Calculated properties

additional Al atom in phosphosilicate glass (PSG) containing one P atom for every eight Si atoms, 0 charge state, average over supercells; r²SCAN (remark: the glass is a bond-switching model); E_strain of the glass (transition state of migration) 3.59 eV